DFT results

Compound  Symmetry  System  Functional  Remark  Top optical phonon [cm⁻¹]
Mg2AgZn2Hg  C2/m  +2.25% biaxial strain in the (001) plane  WC  without LO-TO splitting  276
hexagonal Al₃NiNb₂  No. 194  -  PBEsol  without LO-TO splitting  534
MgGeN2  P63/mmc  -  HSE06  without LO-TO splitting  1055
hexagonal ZnPrMg  No. 189  -  PET-OMat-S (machine-learned potential)  without LO-TO splitting  235
CrB-type ScSi  No. 63  -  HSE06  without LO-TO splitting  401
trigonal Mo₂V₃Nb₄  No. 164  -  PET-OMAD-S (machine-learned potential)  without LO-TO splitting  246
TiPd2Zn3  P4mm  -  MACE-MPA-0 (machine-learned potential)  without LO-TO splitting  214
Ge3Se4O2  P1  +2.4% biaxial strain in the (010) plane, other dimensions held  PBEsol  without LO-TO splitting  745
NiAs-type MgTe  No. 194  -  LDA  without LO-TO splitting  310
NiAuSn  I4/mmm  +0.75% uniaxial strain along [100]  r²SCAN  without LO-TO splitting  198
TaB  Cmcm  +4.5% shear strain between [100] and [010]  HSE06  without LO-TO splitting  617
orthorhombic ordered Hf₀.₅Zr₀.₅O₂  No. 31  -  r²SCAN  without LO-TO splitting  699
tetragonal PdMo₈  No. 139  -  PBEsol  without LO-TO splitting  264
monoclinic Mg₂SrCs₂S₄  No. 12  (001) plane strained biaxially by +0.8%  r²SCAN  without LO-TO splitting  388
monoclinic Sn₂CdPbSe₄  No. 12  -  PBEsol  without LO-TO splitting  149
monoclinic CdSbO₂Cl  No. 11  -  SevenNet-0+D3(BJ) (machine-learned potential)  without LO-TO splitting  570
wurtzite MgSe  -  (112̄0) plane strained biaxially by -0.75%  r²SCAN  without LO-TO splitting  297
tetragonal PdTa₂  No. 129  -  MACE-MPA-0 (machine-learned potential)  without LO-TO splitting  165
hexagonal CdSnSe₂  No. 186  -  rVV10  without LO-TO splitting  204
monoclinic Nb₂BaO₆  No. 12  uniaxial strain ∥ [001]: -2.4%  PBEsol  without LO-TO splitting  840
orthorhombic Rb₃FrBr₄  No. 65  -  PBEsol+D4+SOC  without LO-TO splitting  97
rhombohedral Ga₃Al₂P₄Bi  No. 160  -  PBEsol  without LO-TO splitting  430
Cu2Sn2As3Sb  C2  -  r²SCAN  without LO-TO splitting  242
hexagonal InHf₂N  No. 194  -  HSE06  without LO-TO splitting  540